[DFT-r2SCAN] Mg at the Cu(111)/Al-terminated wurtzite AlN(0001) coincidence interface, substituting on the most compressed Cu site, one solute atom per 0.72 nm², matched at 13:9 surface cells, rotated by 13.9°, AlN strained by -2.2% and -2.2% (remark: not checked against measurements; an idealized interface, with no sites tried inside the AlN): segregation energy from substitutional solution in bulk copper (negative when the solute is bound) = 0.11 eV
[rev-vdW-DF2] O3 on the (10-15) surface of ruthenium precovered with 5.9 C2H5 species per nm², 1.35 nm² cell (remark: includes a transfer of charge that depends on the cell, and is probably overstated; an adsorbed state may be short-lived; only a state on top of the layer, and a chemisorbed one may have been missed; it may split as it lands; the layer has a lower arrangement that the search missed; the search may have missed a lower arrangement of the layer): q_Bader(ads) = -0.55 e, work function change upon adsorption, ΔΦ = 0.90 eV, upper end of the adsorbate's harmonic vibrational spectrum = 1011 cm^-1